Compound	Space group	Case	Method	Remark	Result
TiPtP2Cl2	P2/m, No. 10	-	GGA-PBEsol	doubtful	density of states within about 0.2 eV of the Fermi energy 0.281 states/eV per atom
Zr6Al2CO	C2/m, No. 12	(001) biaxial strain, ε = +2.4%	LDA	-	density of states within about 0.2 eV of the Fermi energy 0.658 states/eV per atom; elastic strain energy 15.75 meV per atom; half-trace of the in-plane stress tensor (compression negative) 5.945 GPa